Computed values

## Sc4HfN4 (#166)
r2SCAN+rVV10 results
elongation of the equilibrium crystal shape: 1
flatness of the minimum-surface-energy crystal shape: 1.148
dominant facet family's share of the equilibrium crystal shape (ECS) area: 77 %
weighted surface energy of the Wulff shape: 1.67 J m-2
formation energy at a particle size of 5 nm: -1.787 eV/atom

## L10 iron palladium
DFT (r2SCAN) results
elongation of the equilibrium crystal shape: 1.095
flatness of the minimum-surface-energy crystal shape: 1
dominant facet family's share of the equilibrium crystal shape (ECS) area: 41 %
weighted surface energy of the Wulff shape: 1.89 J m-2
formation energy at a particle size of 5 nm: 0.087 eV/atom
sphericity (Wulff construction): 0.95

## Ti6O (#162)
r2SCAN+rVV10 results
elongation of the equilibrium crystal shape: 1.04
flatness of the minimum-surface-energy crystal shape: 1
dominant facet family's share of the equilibrium crystal shape (ECS) area: 32 %
weighted surface energy of the Wulff shape: 2.362 J m-2
formation energy at a particle size of 5 nm: -0.613 eV/atom
sphericity (Wulff construction): 0.95

## Nb2B3 (Cmcm)
DFT (r2SCAN) results
elongation of the equilibrium crystal shape: 1.02
flatness of the minimum-surface-energy crystal shape: 1.03
weighted surface energy of the Wulff shape: 2.66 J m-2
formation energy at a particle size of 5 nm: -0.599 eV/atom
sphericity (Wulff construction): 0.92

## Ba3Sn4Bi (#140)
r2SCAN+rVV10 results
remark: with most of the surface rearranged
elongation of the equilibrium crystal shape: 1
flatness of the minimum-surface-energy crystal shape: 1.049
dominant facet family's share of the equilibrium crystal shape (ECS) area: 42 %
formation energy at a particle size of 5 nm: -0.638 eV/atom

## HfTi2C3 (#71)
DFT (r2SCAN) results
elongation of the equilibrium crystal shape: 1
flatness of the minimum-surface-energy crystal shape: 1
dominant facet family's share of the equilibrium crystal shape (ECS) area: 67 %
weighted surface energy of the Wulff shape: 1.768 J m-2
formation energy at a particle size of 5 nm: -0.786 eV/atom
sphericity (Wulff construction): 0.81

## Er5P4S (I4/m)
DFT (r2SCAN) results
elongation of the equilibrium crystal shape: 1
flatness of the minimum-surface-energy crystal shape: 1.006
weighted surface energy of the Wulff shape: 0.84 J m-2
formation energy at a particle size of 5 nm: -1.842 eV/atom
sphericity (Wulff construction): 0.81

## MnNi2 (#141)
DFT (r2SCAN) results
elongation of the equilibrium crystal shape: 1
flatness of the minimum-surface-energy crystal shape: 1.04
weighted surface energy of the Wulff shape: 2.20 J m-2
formation energy at a particle size of 5 nm: 0.006 eV/atom
sphericity (Wulff construction): 0.96

## BaThO3 (Pnma)
DFT (r2SCAN) results
elongation of the equilibrium crystal shape: 1.01
flatness of the minimum-surface-energy crystal shape: 1.01
dominant facet family's share of the equilibrium crystal shape (ECS) area: 35 %
weighted surface energy of the Wulff shape: 0.912 J m-2
formation energy at a particle size of 5 nm: -3.491 eV/atom
sphericity (Wulff construction): 0.92

## Hf2Ni3Si (#194)
DFT (r2SCAN) results
elongation of the equilibrium crystal shape: 1.03
flatness of the minimum-surface-energy crystal shape: 1
dominant facet family's share of the equilibrium crystal shape (ECS) area: 29.5 %
weighted surface energy of the Wulff shape: 2.27 J m-2
formation energy at a particle size of 5 nm: -0.418 eV/atom
sphericity (Wulff construction): 0.98

## Pu2O2Te (#139)
DFT (r2SCAN) results
elongation of the equilibrium crystal shape: 1
flatness of the minimum-surface-energy crystal shape: 1.41
dominant facet family's share of the equilibrium crystal shape (ECS) area: 46 %
weighted surface energy of the Wulff shape: 0.708 J m-2
formation energy at a particle size of 5 nm: -2.801 eV/atom
sphericity (Wulff construction): 0.91

## SrLa3Pt8 (#160)
DFT (r2SCAN) results
remark: with most of the surface rearranged
elongation of the equilibrium crystal shape: 1
flatness of the minimum-surface-energy crystal shape: 1
dominant facet family's share of the equilibrium crystal shape (ECS) area: 24 %
weighted surface energy of the Wulff shape: 1.288 J m-2
formation energy at a particle size of 5 nm: -0.914 eV/atom
sphericity (Wulff construction): 0.98

## Zr4AsTe5 (#12)
r2SCAN+rVV10 results
elongation of the equilibrium crystal shape: 1.37
flatness of the minimum-surface-energy crystal shape: 1.12
dominant facet family's share of the equilibrium crystal shape (ECS) area: 36 %
weighted surface energy of the Wulff shape: 0.54 J m-2
formation energy at a particle size of 5 nm: -0.986 eV/atom
sphericity (Wulff construction): 0.87

## MnFe5Al6 (#65)
DFT (r2SCAN) results
elongation of the equilibrium crystal shape: 1.093
flatness of the minimum-surface-energy crystal shape: 1.01
weighted surface energy of the Wulff shape: 1.72 J m-2
formation energy at a particle size of 5 nm: -0.082 eV/atom
sphericity (Wulff construction): 0.90

## SrRe2O8 (P-3m1)
DFT (r2SCAN) results
elongation of the equilibrium crystal shape: 1
dominant facet family's share of the equilibrium crystal shape (ECS) area: 51 %
formation energy at a particle size of 5 nm: -2.133 eV/atom
contribution of {0001} to the surface area of the equilibrium crystal shape (ECS): 50.9 %

## SnIrO4 (Cmmm)
DFT (r2SCAN) results
elongation of the equilibrium crystal shape: 1.03
flatness of the minimum-surface-energy crystal shape: 1.42
dominant facet family's share of the equilibrium crystal shape (ECS) area: 30 %
weighted surface energy of the Wulff shape: 1.632 J m-2
formation energy at a particle size of 5 nm: -1.163 eV/atom
sphericity (Wulff construction): 0.92

## Hf3AlC (#63)
DFT (r2SCAN) results
elongation of the equilibrium crystal shape: 1.06
flatness of the minimum-surface-energy crystal shape: 1.11
dominant facet family's share of the equilibrium crystal shape (ECS) area: 34 %
weighted surface energy of the Wulff shape: 2.17 J m-2
formation energy at a particle size of 5 nm: -0.381 eV/atom
sphericity (Wulff construction): 0.93

## GaCrO3 (#15)
DFT (r2SCAN) results
elongation of the equilibrium crystal shape: 1.002
flatness of the minimum-surface-energy crystal shape: 1.38
dominant facet family's share of the equilibrium crystal shape (ECS) area: 24 %
weighted surface energy of the Wulff shape: 1.55 J m-2
formation energy at a particle size of 5 nm: -2.119 eV/atom
sphericity (Wulff construction): 0.92

## CuMg2InS4 (#121)
r2SCAN+rVV10 results
elongation of the equilibrium crystal shape: 1.09
flatness of the minimum-surface-energy crystal shape: 1
dominant facet family's share of the equilibrium crystal shape (ECS) area: 51 %
weighted surface energy of the Wulff shape: 0.75 J m-2
formation energy at a particle size of 5 nm: -0.991 eV/atom
sphericity (Wulff construction): 0.925

## Hg4Te2SeS (#121)
r2SCAN+rVV10 results
elongation of the equilibrium crystal shape: 1
flatness of the minimum-surface-energy crystal shape: 1.19
dominant facet family's share of the equilibrium crystal shape (ECS) area: 56 %
weighted surface energy of the Wulff shape: 0.26 J m-2
formation energy at a particle size of 5 nm: -0.101 eV/atom
sphericity (Wulff construction): 0.92

## Sc3In (Pm-3m)
DFT (r2SCAN) results
elongation of the equilibrium crystal shape: 1
flatness of the minimum-surface-energy crystal shape: 1
dominant facet family's share of the equilibrium crystal shape (ECS) area: 67 %
weighted surface energy of the Wulff shape: 1.204 J m-2
formation energy at a particle size of 5 nm: -0.137 eV/atom
sphericity (Wulff construction): 0.92

## Sc12Co6In (Im-3)
DFT (r2SCAN) results
elongation of the equilibrium crystal shape: 1
flatness of the minimum-surface-energy crystal shape: 1
weighted surface energy of the Wulff shape: 1.50 J m-2
formation energy at a particle size of 5 nm: -0.002 eV/atom
sphericity (Wulff construction): 0.99
contribution of {100} to the surface area of the equilibrium crystal shape (ECS): 14.4 %

## silver zirconium phosphate (AgZr2(PO4)3) (#167)
r2SCAN+rVV10 results
elongation of the equilibrium crystal shape: 1
flatness of the minimum-surface-energy crystal shape: 1.03
dominant facet family's share of the equilibrium crystal shape (ECS) area: 79 %
weighted surface energy of the Wulff shape: 0.95 J m-2
formation energy at a particle size of 5 nm: -2.654 eV/atom
sphericity (Wulff construction): 0.862

## V2MoOs (Fm-3m)
DFT (r2SCAN) results
elongation of the equilibrium crystal shape: 1
flatness of the minimum-surface-energy crystal shape: 1
dominant facet family's share of the equilibrium crystal shape (ECS) area: 43 %
weighted surface energy of the Wulff shape: 3.364 J m-2
formation energy at a particle size of 5 nm: -0.010 eV/atom
sphericity (Wulff construction): 0.97

## CrB-type vanadium monoboride (#63)
DFT (r2SCAN) results
elongation of the equilibrium crystal shape: 1.05
flatness of the minimum-surface-energy crystal shape: 1.03
dominant facet family's share of the equilibrium crystal shape (ECS) area: 53 %
weighted surface energy of the Wulff shape: 3.77 J m-2
formation energy at a particle size of 5 nm: -0.647 eV/atom
sphericity (Wulff construction): 0.93

## zirconium tritelluride (ZrTe3) (#11)
r2SCAN+rVV10 results
elongation of the equilibrium crystal shape: 1.88
flatness of the minimum-surface-energy crystal shape: 1.655
dominant facet family's share of the equilibrium crystal shape (ECS) area: 43 %
weighted surface energy of the Wulff shape: 0.33 J m-2
formation energy at a particle size of 5 nm: -0.740 eV/atom
sphericity (Wulff construction): 0.80

## In3Se (#166)
r2SCAN+rVV10 results
elongation of the equilibrium crystal shape: 1
flatness of the minimum-surface-energy crystal shape: 1.06
weighted surface energy of the Wulff shape: 0.45 J m-2
formation energy at a particle size of 5 nm: -0.183 eV/atom
sphericity (Wulff construction): 0.94

## V3Co20B6 (#225)
DFT (r2SCAN) results
elongation of the equilibrium crystal shape: 1
flatness of the minimum-surface-energy crystal shape: 1
weighted surface energy of the Wulff shape: 2.78 J m-2
formation energy at a particle size of 5 nm: 0.019 eV/atom
sphericity (Wulff construction): 0.98
contribution of {100} to the surface area of the equilibrium crystal shape (ECS): 7 %

## Th2Ru (#12)
DFT (r2SCAN) results
elongation of the equilibrium crystal shape: 1.27
flatness of the minimum-surface-energy crystal shape: 1.04
dominant facet family's share of the equilibrium crystal shape (ECS) area: 22 %
weighted surface energy of the Wulff shape: 1.10 J m-2
formation energy at a particle size of 5 nm: -0.168 eV/atom
sphericity (Wulff construction): 0.92

## Ba2GeAs2 (#14)
r2SCAN+rVV10 results
elongation of the equilibrium crystal shape: 1.02
flatness of the minimum-surface-energy crystal shape: 1.08
dominant facet family's share of the equilibrium crystal shape (ECS) area: 21 %
weighted surface energy of the Wulff shape: 0.65 J m-2
formation energy at a particle size of 5 nm: -0.951 eV/atom
sphericity (Wulff construction): 0.94

## elemental thallium (Tl) (#194)
r2SCAN+rVV10 results
elongation of the equilibrium crystal shape: 1.04
flatness of the minimum-surface-energy crystal shape: 1
dominant facet family's share of the equilibrium crystal shape (ECS) area: 19 %
weighted surface energy of the Wulff shape: 0.524 J m-2
formation energy at a particle size of 5 nm: 0.116 eV/atom
sphericity (Wulff construction): 0.98
experiment: Tl (phase not stated): mean surface energy 0.56 J/m² (553 K)

## Sc6Se2S (P21/c)
r2SCAN+rVV10 results
elongation of the equilibrium crystal shape: 1.02
flatness of the minimum-surface-energy crystal shape: 1.04
dominant facet family's share of the equilibrium crystal shape (ECS) area: 17 %
weighted surface energy of the Wulff shape: 1.264 J m-2
formation energy at a particle size of 5 nm: -1.061 eV/atom
sphericity (Wulff construction): 0.96